Within RPBE, the (101) surface of CaNiSi in Pnma (remark: on (101), next to Ca, Ni and Si) is found to have a dissociative adsorption barrier of gas-phase N2 (RPBE) of 0.97 eV, a ΔE‡(N2* dissociation, RPBE) of 1.20 eV, a RPBE transition-state energy for N2 dissociation of 0.97 eV and a RPBE dissociative adsorption energy of N2 (adjacent fragments) of -0.61 eV. Within RPBE, the (010) surface of NdRu2Si in Cmcm (remark: on the Nd side of (010), next to Nd and Ru) is found to have a dissociative adsorption barrier of gas-phase N2 (RPBE) of 0.37 eV, a ΔE‡(N2* dissociation, RPBE) of 0.97 eV, a RPBE transition-state energy for N2 dissociation of 0.37 eV and a RPBE dissociative adsorption energy of N2 (adjacent fragments) of -0.66 eV.